DFT results

Formula & Symmetry & Theory & Atomic volume [Å3/atom] \\
\hline
rhombohedral GaAgSeTe & #160 & rVV10 & 27.9 \\